{"formula": "Fe", "sg": "Im-3m", "case": "(110) cleavage with Ni replacing Fe atoms at the fracture plane, Ni coverage 4.55 atoms nm⁻² or 1 per 4 primitive 1×1 cells, no net cell charge, cleavage through a 1.97 Å interlayer gap", "xc": "r²SCAN on rescaled PBEsol geometries", "remark": "the same calculation in PBEsol missed its lab check", "change in relaxed ideal work of fracture per Ni atom (energy at the new surface minus that in the bulk, negative if embrittling) [eV]": -0.23, "change in relaxed work of separation ΔW_sep/W_sep,0 relative to the pure crystal [%]": -3.2}
{"formula": "perovskite-type SrHfO3 in which magnesium replaces 1 of the hafnium atoms and lanthanum replaces 2 of the strontium atoms in 8 formula units", "case": "lowest-energy configuration found, zero stress, space group P1", "xc": "r²SCAN+rVV10", "remark": "not checked against measurements", "CN_eff(La)": 7.5, "maximum La displacement from the ideal position [angstrom]": 0.33, "average Hf bond length [angstrom]": 2.076, "minimum Hf bond distance d_min [angstrom]": 2.015, "CN_eff(Hf)": 6, "maximum Hf displacement from the ideal position [angstrom]": 0.03}
{"formula": "MgO", "case": "oxygen divacancy, charge +1, spin 1/2, about D2h symmetry, nucleus: Mg with 5 O at 2.05 to 2.10 Å, 3.09 Å from the atom with the most spin, mean of 4 alike", "xc": "DD-PBE0 on HSE06 geometries", "remark": "the isotropic part lacks core polarization", "A_iso(²⁵Mg) [MHz]": -7.84, "b(²⁵Mg) = (A∥ − a)/2 [MHz]": -0.96}
{"formula": "a-InGaZnO4 (cooling rate 3 K/ps)", "case": "O atom (of a hydroxyl; neighbours In at 2.12 Å (which has 6 O), In at 2.14 Å (6 O); H at 0.980 Å; 0.98 Å from the defect) at interstitial H (charge +1; as a hydroxyl; nearest metals Ga at 2.5 Å, Ga at 2.5 Å, In at 2.7 Å, In at 2.7 Å and In at 3.0 Å)", "xc": "LAK on r²SCAN geometries", "remark": "such values missed their lab check; a learned potential made the glass", "oxygen-17 quadrupolar coupling C_Q [MHz]": -6.21, "η (EFG)": 0.72}
{"formula": "SiO2(101) surface (α-cristobalite) bearing 4.9 OH/nm² as single silanols", "case": "reaction O-H* + SiMe2(NMe2)2 → O-SiMe2(NMe2)* + HNMe2 (first ligand exchange), 1.63 nm² surface cell", "xc": "r²SCAN+rVV10", "remark": "this method missed its lab check on barriers; a higher saddle may lie on the way; includes a rearrangement after desorption", "overall energy barrier including desorption (largest rise from any state to a later one) [eV]": 0.52}
{"formula": "Langmuir–Hinshelwood step cyclo[CCH2CH2CCHCH2CH2CH](a) + O(a) → cyclo[CCCH2CH2CCHCH2CH2](a) + OH(a) over Ir(211)", "xc": "harmonic transition-state theory on RPBE//rev-vdW-DF2", "remark": "a much lower path may exist", "base-10 logarithm of the per-site forward rate constant in s⁻¹ at 200 °C and unit coverages": -9.1, "base-10 logarithm of the per-site forward rate constant in s⁻¹ at 300 °C and unit coverages": -5.2, "base-10 logarithm of the per-site forward rate constant in s⁻¹ at 400 °C and unit coverages": -2.5, "base-10 logarithm of the per-site reverse rate constant in s⁻¹ at 300 °C and unit coverages": -10.6}
{"formula": "amorphous HfO2 with 6.7×10¹⁴ F atoms/cm²", "case": "reaction Hf* + 4 F* + 2 HCOOH(g) → Hf vacancy + HfF2(HCOO)2(g) + 2 HF(g) at a top Hf atom (originally bonded to 5 F and 1 O), 1.19 nm² surface cell", "xc": "HSE06-D3(BJ)//r²SCAN+rVV10", "remark": "r2SCAN+rVV10 missed its lab check on which materials etch; one patch of a glass that a learned potential made; the surface is metastable, as it has a lower form", "total reaction energy per atom removed [eV]": 4.32}
{"formula": "AgCa2Si3", "sg": "Fmmm", "case": "crystal structure from r²SCAN, cell edges a, b, c in order of increasing length", "xc": "r²SCAN + spin-orbit coupling", "⟨v_F⟩ [×10⁵ m/s]": 5.07}
{"formula": "Ru monomer on W(110) with a quarter of the first-layer atoms replaced by Pb", "xc": "transition-state theory on PBEsol with r²SCAN+rVV10's prefactor", "remark": "not checked against measurements; the adatom is metastable, as it's lower once it enters or rearranges the surface; the added element's arrangement is assumed", "per-path rate constant for hopping in the lowest-barrier direction at 25 °C [s⁻¹]": 6.6e-15, "per-path rate constant for hopping in the lowest-barrier direction at 100 °C [s⁻¹]": 1.3e-09, "per-path rate constant for hopping in the lowest-barrier direction at 250 °C [s⁻¹]": 0.0014, "per-path rate constant for hopping in the lowest-barrier direction at 400 °C [s⁻¹]": 3.1}
{"formula": "Cr(001)/P4mm-BaTiO3(001)/Cr(001) junction in short circuit", "case": "single-domain TiO2-terminated slab, 17 cation layers thick, bcc Cr constrained to the slab's in-plane lattice, abrupt contacts", "xc": "r²SCAN+rVV10", "remark": "not checked against measurements; sensitive to spin; carriers spilled into the film in r2SCAN+rVV10, so barriers and fields reflect a pinned band edge, not the interface", "out-of-plane electric field in the film (negative when opposite to the polarization) [MV/cm]": -2.0}
{"formula": "Ge-Ge bond cleavage in Ge(OH)3-GeH3 (a cluster model of germanium) by HF2⁻ in aqueous solution", "case": "explicit solvation by 3 further H2O, 1 mol dm⁻³ etchant, by an associative mechanism", "xc": "LC-ωPBE-D3(BJ)/SMD//B3LYP-D4", "remark": "this method missed its lab check", "Gibbs free energy of the product complex relative to the separated reactants at 25 °C [kJ mol⁻¹]": -2.6}
{"formula": "Zn in place of Al at the 180° domain wall on (11-20) in wurtzite AlN", "case": "the armchair inversion boundary, charge -1, one defect per 107 Å² of wall, wall moving held flat", "xc": "HSE06 on r²SCAN+rVV10 geometries", "remark": "not checked against measurements", "domain-wall motion barrier without the defect, for the same wall area [eV]": 2.017}
{"formula": "bare TiN(100) vs. amorphous SiO2 (4.1 OH nm⁻²)", "case": "initial uptake of RuO4 after the inhibitor benzotriazole (100 Pa; a full layer wherever it stays), precursor pressure of 10 Pa", "xc": "transition-state theory on optB88-vdW//r²SCAN+rVV10 (no better than guessing on published processes)", "remark": "r2SCAN+rVV10 missed its lab check on sticking probabilities; first steps on ideal surfaces, not a film's selectivity; one patch of a glass that a learned potential made; the limits are for a further step that takes 1 s or no time; the slab has a lower form; this approach missed its lab check on selectivity; uptake on SiO2 may be too low; uptake on TiN(100) is rough", "lower-bound estimate of the decadic logarithm of the uptake-rate ratio of TiN(100) to SiO2 at 150 °C": 6.1, "lower-bound estimate of the decadic logarithm of the uptake-rate ratio of TiN(100) to SiO2 at 250 °C": 0.3, "lower-bound estimate of the decadic logarithm of the uptake-rate ratio of TiN(100) to SiO2 at 350 °C": -1.8, "upper-bound log10 uptake-rate ratio TiN(100)/SiO2 at 150 °C": 18.1, "upper-bound log10 uptake-rate ratio TiN(100)/SiO2 at 250 °C": 5.5, "upper-bound log10 uptake-rate ratio TiN(100)/SiO2 at 350 °C": 6.7}
{"formula": "CC(CF3)O on Rh(111)", "xc": "RPBE//rev-vdW-DF2", "remark": "the same calculation in rev-vdW-DF2 missed its lab check", "energy of formation from CH4(g), H2O(g), HF(g) and H2(g) [eV]": 6.85}
{"formula": "TiCu4", "sg": "Pnma", "case": "r2SCAN structure, axes b < a < c", "xc": "r²SCAN + Boltzmann transport with a constant mean free path", "remark": "this method missed its lab check; a component's sign depends on the scattering that is assumed; the bands' parts of the mean Hall coefficient nearly cancel, so unequal scattering could change even its sign", "295 K ordinary Hall coeff. (low field, B along a, − for electrons, + for holes) [×10⁻¹⁰ m³/C]": -1.51, "295 K ordinary Hall coeff. (low field, B along b, − for electrons, + for holes) [×10⁻¹⁰ m³/C]": 0.772, "295 K low-field ordinary Hall coefficient (B along c, electrons negative, holes positive) [×10⁻¹⁰ m³/C]": 0.508, "direction-averaged ordinary low-field Hall coefficient R_H at 295 K (negative for electrons) [×10⁻¹⁰ m³/C]": -0.078}
{"formula": "LaLiGe2", "sg": "Pnma", "case": "r2SCAN-relaxed structure, b < a < c", "xc": "PBEsol + Boltzmann transport with a constant mean free path", "remark": "the same calculation in r2SCAN missed its lab check; so anisotropic that a polycrystal's value can lie far from the mean", "295 K ordinary Hall coeff. (low field, B along a, − for electrons, + for holes) [×10⁻¹⁰ m³/C]": 5.11, "295 K ordinary Hall coeff. (low field, B along b, − for electrons, + for holes) [×10⁻¹⁰ m³/C]": -4.42, "295 K low-field ordinary Hall coefficient (B along c, electrons negative, holes positive) [×10⁻¹⁰ m³/C]": 2.09, "direction-averaged ordinary low-field Hall coefficient R_H at 295 K (negative for electrons) [×10⁻¹⁰ m³/C]": 0.927}